Computed values

cubic Nb$_{6}$BiSb [Pm$\bar{3}$, #200] by r2SCAN => real part of the dielectric function at 633 nm 6.8, imaginary dielectric function ε$_{2}$(633 nm) 29
hexagonal Mn$_{6}$ZnGe$_{6}$ [P6/mmm, #191] by r2SCAN => real part of the dielectric function at 633 nm 3.3, imaginary dielectric function ε$_{2}$(633 nm) 26
MnP-type molybdenum monoarsenide by r2SCAN => real part of the dielectric function at 633 nm 3.3, imaginary dielectric function ε$_{2}$(633 nm) 19
rhombohedral Au$_{4}$Ga$_{2}$Sn [R$\bar{3}$m, #166] by r2SCAN => real part of the dielectric function at 633 nm -21, imaginary dielectric function ε$_{2}$(633 nm) 18
orthorhombic Ca$_{6}$PtAg$_{5}$ [Cmmm, #65] by r2SCAN => real part of the dielectric function at 633 nm -10, imaginary dielectric function ε$_{2}$(633 nm) 8.9
hexagonal Mn$_{4}$ZnAlC$_{2}$ [P$\bar{6}$m2, #187] by r2SCAN => real part of the dielectric function at 633 nm 5.2, imaginary dielectric function ε$_{2}$(633 nm) 20
tetragonal TlBa$_{5}$I$_{4}$ [I4/m, #87] by r2SCAN+rVV10 => real part of the dielectric function at 633 nm 0.60, imaginary dielectric function ε$_{2}$(633 nm) 5.4
Y2Ir3CuGa4 [P-4m2] by r2SCAN => real part of the dielectric function at 633 nm -6.1, imaginary dielectric function ε$_{2}$(633 nm) 15
monoclinic Mg$_{7}$Zn$_{2}$Ga$_{2}$ [C2/m, #12] by r2SCAN => real part of the dielectric function at 633 nm -31, imaginary dielectric function ε$_{2}$(633 nm) 22
hexagonal Mg$_{2}$Ga [P$\bar{6}$2c, #190] by r2SCAN => real part of the dielectric function at 633 nm -21, imaginary dielectric function ε$_{2}$(633 nm) 46
La4PdGa12 [Im-3m] by r2SCAN => real part of the dielectric function at 633 nm -10, imaginary dielectric function ε$_{2}$(633 nm) 34
tetragonal Rh$_{9}$Ir$_{2}$Pt [P4/mmm, #123] by r2SCAN => real part of the dielectric function at 633 nm -37, imaginary dielectric function ε$_{2}$(633 nm) 34
cubic Ti$_{2}$NiIr [Fm$\bar{3}$m, #225] by r2SCAN => real part of the dielectric function at 633 nm 7.2, imaginary dielectric function ε$_{2}$(633 nm) 11
orthorhombic Zr$_{5}$Zn$_{3}$ [Cmmm, #65] by r2SCAN => real part of the dielectric function at 633 nm -6.0, imaginary dielectric function ε$_{2}$(633 nm) 22
Sc4GaN2S [P-6m2] by r2SCAN => real part of the dielectric function at 633 nm 4.6, imaginary dielectric function ε$_{2}$(633 nm) 9.2
La4SiAs2S [P2/m] by r2SCAN+rVV10 => real part of the dielectric function at 633 nm 5.2, imaginary dielectric function ε$_{2}$(633 nm) 8.0